| Compound | Symmetry | Method | Result |
|---|---|---|---|
| TlAgIn$_2$Cl$_8$ | R$\bar{3}$ | r²SCAN+rVV10 | mean atomic volume 27.2 Å^3/atom |
| Y$_5$Mg$_4$Ag | P4/mmm | r²SCAN | bulk modulus 48 GPa |
| La$_2$Pd$_6$P | R$\bar{3}$m | r²SCAN | elastic modulus c$_{11}$ 162 GPa; elastic modulus c$_{12}$ 92.5 GPa; elastic modulus c$_{13}$ 114 GPa; elastic modulus c$_{33}$ 169 GPa; elastic modulus c$_{44}$ 26.3 GPa; elastic modulus c$_{14}$ -1.3 GPa |
| népouite (Ni$_3$Si$_2$O$_5$(OH)$_4$) | P31m | HSE06 | computed band gap E$_g$ 4.53 eV |
| Ca$_2$HfVO$_6$ | P2$_1$/c | r²SCAN+U | avg. Bader vol. (Ca) 11.5 Å3; avg. Bader vol. (Hf) 9.7 Å3; avg. Bader vol. (V) 6.8 Å3; avg. Bader vol. (O) 13.0 Å3 |
| BaAc2Mn2O7 | I4/mmm | r²SCAN+U | avg. Bader vol. (Ba) 21.1 Å3; avg. Bader vol. (Mn) 7.8 Å3; avg. Bader vol. (Ac) 20.8 Å3; avg. Bader vol. (O) 12.9 Å3 |
| EuBi2O4I | P4/mmm | r²SCAN | elastic modulus c$_{11}$ 159 GPa; elastic modulus c$_{12}$ 77.2 GPa; elastic modulus c$_{13}$ 32.6 GPa; elastic modulus c$_{33}$ 80.5 GPa; elastic modulus c$_{44}$ 26.4 GPa; elastic modulus c$_{66}$ 73.7 GPa |
| ordered Zr$_{0.5}$Ti$_{0.5}$Zn$_3$ | P$\bar{6}$m2 | r²SCAN | L* (CIELAB colour) 75; color coordinate a* 0.00; CIE b* 0.00; CIELAB chroma C* 0.00 |
| Ag$_2$AuPSe$_4$ | I$\bar{4}$ | r²SCAN with spin–orbit coupling | spin splitting of the valence band 97 meV; conduction-band spin splitting 9 meV; spin-splitting strength α in the conduction band 0.86 eV Å |
| Cs$_2$Hg$_6$S$_7$ | P4$_2$nm | r²SCAN+rVV10 | m$_e$* 0.20 m0 |
| Pr2RhNpO8 | P-1 | r²SCAN shifted to the HSE06 gap | long-wavelength index of refraction 2.33; high-frequency dielectric constant 5.42; refractive index at 589 nm 2.25; double refraction at long wavelengths 0.334; Δn at 589 nm 0.621; direct absorption onset at α = 1 μm⁻¹ 1.69 eV |
| ordered NiPdSn$_{0.5}$Si$_{0.5}$ | P4mm | r²SCAN | modulus of rigidity (G) 43.8 GPa; Young's modulus 121 GPa; Poisson ratio 0.38; density 9.26 g cm⁻³; bulk modulus B 163 GPa; universal anisotropy factor A$_U$ 2.2 |
| CuPd$_2$PtO$_6$ | Cmmm | r²SCAN+U | avg. Bader vol. (Cu) 9.8 Å3; avg. Bader vol. (Pd) 11.5 Å3; avg. Bader vol. (Pt) 16.1 Å3; avg. Bader vol. (O) 10.2 Å3 |
| Pd2Pt3B2 | C2/m | r²SCAN | modulus of rigidity (G) 34.1 GPa; Young's modulus 96.2 GPa; Poisson ratio 0.41; density 15 g cm⁻³; bulk modulus B 173 GPa; universal anisotropy factor A$_U$ 2.0 |
| KCd$_2$SbBr$_8$ | P2/m | r²SCAN+rVV10 | K 3p orbital occupancy per atom 6.0; mean energy of the filled potassium 3p states measured from the valence band edge -11.89 eV; Cd 4d orbital occupancy per atom 10; mean energy of the filled cadmium 4d states measured from the valence band edge -7.60 eV; Sb 5s orbital occupancy per atom 2.0; mean energy of the filled antimony 5s states measured from the valence band edge -7.65 eV |
| Pd$_2$InGa$_2$ | P$\bar{3}$m1 | r²SCAN | optical dielectric constant (real part, 633 nm) 2.1; imaginary part of the dielectric function at 633 nm 27 |